Calculated properties

## AlLaH₆ in R3̄m, No. 166, +1% biaxial strain parallel to (0001)
DFT (LDA) results
remark: without LO-TO splitting
highest optical phonon frequency at Γ: 1610 1/cm